Compound & Symmetry & Theory & Calculated electronic band gap [eV] \\
\hline
rhombohedral BeInAsTe & R3m, No. 160 & evGW0 & 1.91 \\